Ba-122 (BaFe2As2), +3% uniaxial strain along [110], other dimensions held by PBE (remark: doubtful) -> density of states within about 0.2 eV of the Fermi energy 0.625 states/eV per atom, strain-induced change in total energy 8.230 meV per atom, uniaxial tensile stress (negative in compression) 4.347 GPa
S5 Ta1 V1 (No. 107) by PBEsol -> density of states within about 0.2 eV of the Fermi energy 0.582 states/eV per atom